DFT results

With r2SCAN, we obtain for Rb4AsI (C2/m) a lattice constant a of 10.55 Å, a lattice constant b of 6.089 Å, a lattice constant c of 10.37 Å, a density of 2.882 g/cm³, a mean distance to the nearest neighbour of 3.488 Å and a mean distance from Rb to its nearest neighbour of 3.444 Å.
Calculations on a substitutional zirconium impurity at the tantalum site in TiTaGe (I4/mmm) (1 in 10) with r2SCAN yield a lattice constant a of 3.801 Å, a lattice constant c of 14.25 Å, a mean distance from the doped site to its 12 nearest neighbours of 2.892 Å and a change in volume per atom of 0.809 %.
Calculations on Mn substituting for Zr in beta-ZrSi (Cmcm) (1 in 12) with r2SCAN yield a lattice constant a of 3.768 Å, a lattice constant b of 9.894 Å, a lattice constant c of 3.742 Å, a mean distance from the doped site to its 7 nearest neighbours of 2.753 Å and a change in volume per atom of -1.008 %.
With r2SCAN, we obtain for a substitutional antimony impurity at the tellurium site (site 2 of 2) in KZrTe2 (R3m) (1 in 14) a lattice constant a of 4.164 Å, a lattice constant c of 25.39 Å, a mean distance from the doped site to its 3 nearest neighbours of 2.892 Å and a change in volume per atom of 0.364 %.
Calculations on a substitutional lead impurity at the indium site in Ba2InReO6 (Fm-3m) (1 in 4) with PBEsol yield a lattice constant a of 8.296 Å, a mean distance from the doped site to its 6 nearest neighbours of 2.360 Å and a change in volume per atom of 3.391 %.
With r2SCAN, we obtain for La2RhBi4 (P-4m2) a lattice constant a of 4.650 Å and a lattice constant c of 9.929 Å.
With PBEsol, we obtain for a substitutional yttrium impurity at the europium site in EuMg2Sb2 (P-3m1) (1 in 6) a lattice constant a of 4.662 Å, a lattice constant c of 7.427 Å, a mean distance from the doped site to its 6 nearest neighbours of 3.179 Å and a change in volume per atom of -1.337 %.
With r2SCAN, we obtain for Zn substituting for Al in B2 NiAl (Pm-3m) (6.25% Zn) a lattice constant a of 2.861 Å, a mean distance from the doped site to its 8 nearest neighbours of 2.499 Å and a change in volume per atom of 0.016 %.
With r2SCAN, we obtain for a substitutional germanium impurity at the zinc site in ZnGa2O4 spinel (1 in 4) a lattice constant a of 8.410 Å, a mean distance from the doped site to its 4 nearest neighbours of 2.097 Å and a change in volume per atom of 2.989 %.
Calculations on RaCoTeO6 (P312) with r2SCAN yield a lattice constant a of 5.070 Å and a lattice constant c of 6.021 Å.
Calculations on a substitutional antimony impurity at the magnesium site in Mg6TiO8 (Fm-3m) (1 in 24) with r2SCAN yield a lattice constant a of 8.500 Å, a mean distance from the doped site to its 6 nearest neighbours of 2.237 Å and a change in volume per atom of 2.620 %.
Calculations on Al substituting for B (3-fold site) in Nb3B4 (C2/m) (1 in 20) with r2SCAN yield a lattice constant a of 4.598 Å, a lattice constant b of 14.26 Å, a lattice constant c of 3.176 Å, a mean distance from the doped site to its 3 nearest neighbours of 2.030 Å and a change in volume per atom of 2.855 %.
Calculations on Bi2OSF2 (Pmc2_1) with r2SCAN+D3(BJ) yield a lattice constant a of 3.777 Å, a lattice constant b of 7.640 Å and a lattice constant c of 7.133 Å.
Calculations on RbICl (P-1) with r2SCAN yield a lattice constant a of 4.624 Å, a lattice constant b of 4.648 Å, a lattice constant c of 11.81 Å, a density of 3.312 g/cm³, a mean distance to the nearest neighbour of 3.040 Å and a shortest distance between two atoms of 2.769 Å.
With HSE06, we obtain for AgZnAlSe3 (P1) a lattice constant a of 13.60 Å, a lattice constant b of 4.012 Å, a lattice constant c of 5.939 Å, a density of 4.980 g/cm³, a mean distance to the nearest neighbour of 2.436 Å and a mean distance from Al to its 4 nearest neighbours of 2.414 Å.
Calculations on Pd2Te2SeS (P3m1) with r2SCAN+D3(BJ) yield a lattice constant a of 3.859 Å, a lattice constant c of 9.795 Å, a density of 7.612 g/cm³, a mean distance to the nearest neighbour of 2.577 Å and a mean spacing of the layers of 9.794 Å.